First-principles data

Crystal, Symmetry, Method, Result
B2 HfPt, Pm3̄m, r2SCAN, orbital-resolved DOS at EF for Hf 5d (eV⁻¹ per Hf atom) 0.88; orbital-resolved DOS at EF for Pt 5d (eV⁻¹ per Pt atom) 0.31
Cs6HgCl8, R-3, r2SCAN+rVV10, theoretical Eg (direct) 3.60 eV; theoretical band gap with SOC 3.52 eV
Sr₂GeSb₂, P2₁/c, r2SCAN+rVV10, electron density-of-states effective mass 0.87 m₀; effective density of states at the conduction band edge at room temperature 2.1e+19 cm⁻³; energy separation to the next conduction band 0.21 eV; effective mass of holes 0.82 m₀; valence-band density-of-states effective mass 0.82 m₀; hole effective density of states (Nv) at room temperature 1.9e+19 cm⁻³
Rb3ZnNi2F9, P-3m1, r2SCAN+U, first-neighbor distance r(Ni–F) 2.04 Å; first-neighbor distance r(Zn–F) 2.05 Å; first-neighbor distance r(Rb–F) 2.88 Å
Ra₂ScNpO₆, Fm3̄m, r2SCAN, "unsigned on-site spin magnetic moment (Np, w/ SOC) 1.69 μB"
Sc₂PdSn₂, C2/m, r2SCAN, elastic stiffness C46 -2.3 GPa
Rb₃Na₃MnBr₈, R3̄m, r2SCAN+U+rVV10, hole effective density of states (Nv) at room temperature 5.3e+20 cm⁻³; energy offset ΔE to the next same-spin valence band 0.00 eV; energy separation between the spin-up and spin-down valence-band maxima 0.59 eV
LuNi, Pnma, r2SCAN, width of the energy range where the principal components of Re ε differ in sign 0.00 eV; average interband contribution to Im(ε) in the 800–2500 nm range 41